{"compound": "luzonite Ga3AlAs4", "space_group": "P-43m", "system": "In on Ga's site, an ordered alloy", "method": "r2SCAN", "Bader charge of the In atom (defect charge 0) [e]": 0.83}